* monoclinic double perovskite NiSr$_{2}$TeO$_{6}$(001) slab, terminated by a half-occupied layer of Ni over O, from the bulk band edges: r2SCAN+U ionization potential 5.24 eV